First-principles data

| Crystal | Space group | Theory | Enthalpy of formation [eV atom⁻¹] |
|---|---|---|---|
| Hg2TeSe | P2/m | r2SCAN+rVV10 | -0.2 |
| IrFeNa2O6 | No. 148 | r2SCAN+U | -1.3 |